NiIr [C2/m, #12] | r²SCAN | average Bader volume per Ni atom 9.9 Å³ | average Bader volume per Ir atom 15.0 Å³
Mo₂NCl₈ [P2/c, #13] | r2SCAN+U+rVV10 | average Bader volume per Mo atom 11.3 Å³ | average Bader volume per N atom 14.8 Å³ | average Bader volume per Cl atom 29.3 Å³